{"compound": "clean TiN(100) versus amorphous Al2O3 with a surface OH density of 7.2 per nm²", "system": "initial uptake of bis(ethylbenzene)molybdenum after the inhibitor acetic acid (100 Pa; a full layer wherever it stays), precursor pressure of 10 Pa", "method": "transition-state theory on r²SCAN+rVV10 (no better than guessing on published processes)", "remark": "this method missed its lab check on sticking probabilities; first steps on ideal surfaces, not a film's selectivity; one patch of a glass that a learned potential made; the slab has a lower form; this approach missed its lab check on selectivity; uptake on Al2O3 is rough; uptake on TiN(100) is rough", "log10(rate on TiN(100) / rate on Al2O3) at 150 °C": -27.2, "log10(rate on TiN(100) / rate on Al2O3) at 250 °C": -22.3, "log10(rate on TiN(100) / rate on Al2O3) at 350 °C": -18.8}